Formula & Symmetry & Theory & Arithmetic mean of the Voigt and Reuss shear moduli [GPa] & Polycrystalline Young's modulus (Hill) [GPa] & C$_{11}$ [GPa] & C$_{12}$ [GPa] & C$_{13}$ [GPa] \\
\hline
Sn$_{2}$GeSSe$_{5}$ & P3m1, trigonal & r²SCAN+rVV10 & 19.45 & 49.05 & 113.5 & 38.16 & 13.18 \\